Computed values

PET-OMat-S (machine-learned potential) predicts that Cu$_{2}$CoCa (R3m, No. 160) has a formation energy of 0.09 eV/atom.
hybrid DFT (HSE06) gives HfZnS$_{2}$O (Cc, No. 9) a bulk modulus of 115 GPa.
DFT-PBEsol gives Zn$_{2}$InBaGe (Imm2, No. 44) (remark: without LO-TO splitting) a highest zone-center phonon frequency of 195 cm-1.
DFT (LDA) predicts that CuRu$_{2}$Mo$_{3}$ (P4/mmm, No. 123) (remark: doubtful: it includes the strain energy of another functional's geometry) has a formation energy of 0.16 eV/atom.